Simulation summary

| crystal | space group | system | method | remark | formation energy [eV] | measured |
|---|---|---|---|---|---|---|
| hexagonal Pd<sub>2</sub>Si | P-62m, no. 189 | neutral Si vacancy, lowest-energy V_Si site, Δμ_Si = 0 relative to the elemental phase | RPBE on rescaled r²SCAN geometries | not checked against measurements | 2.1 | - |
| cubic TiN | Fm-3m, no. 225 | neutral Ti vacancy, Ti chemical potential set to that of the pure element | RPBE on rescaled r²SCAN geometries | not checked against measurements | 2.8 | - |
| hexagonal TaN | P-6m2, no. 187 | neutral Ta vacancy, Ta chemical potential set to that of the pure element | r2SCAN | not checked against measurements | 3.7 | - |
| TiB2 | P6/mmm | neutral B vacancy, removed B referred to the pure element | r2SCAN | not checked against measurements | 3.2 | - |
| cubic RuSi | Pm-3m, no. 221 | neutral Si vacancy, Si chemical potential set to that of the pure element | r2SCAN | not checked against measurements | 0.2 | - |
| trigonal V<sub>2</sub>N | P-31m, no. 162 | neutral vanadium vacancy, V chemical potential set to that of the pure element | r²SCAN+rVV10 on rescaled r²SCAN geometries | not checked against measurements | 2.9 | - |
| hexagonal MoP | P-6m2, no. 187 | neutral P vacancy, P chemical potential set to that of the pure element | PBEsol on rescaled r²SCAN geometries | not checked against measurements | 3.2 | - |
| Nb | Im-3m | neutral Nb vacancy | RPBE on rescaled r²SCAN geometries | not checked against measurements | 2.7 | Nb (bcc, Im-3m): vacancy formation energy 2.65 eV |
| orthorhombic NiSi | Pnma, no. 62 | neutral Ni vacancy, Ni chemical potential set to that of the pure element | PBEsol on rescaled r²SCAN geometries | not checked against measurements | 2.1 | - |
| orthorhombic TiSi | Pnma, no. 62 | neutral Ti vacancy, Ti chemical potential set to that of the pure element | r²SCAN+rVV10 on rescaled r²SCAN geometries | not checked against measurements | 3.5 | - |
| hexagonal Ti<sub>2</sub>AlN | P6<sub>3</sub>/mmc, no. 194 | neutral Ti vacancy, Ti chemical potential set to that of the pure element | PBEsol on rescaled r²SCAN geometries | not checked against measurements | 3.8 | - |
| hexagonal Hf | P6<sub>3</sub>/mmc, no. 194 | neutral vacancy | PBEsol on rescaled r²SCAN geometries | not checked against measurements | 2.4 | Hf (α (hcp), P63/mmc): vacancy formation energy 2.45 eV |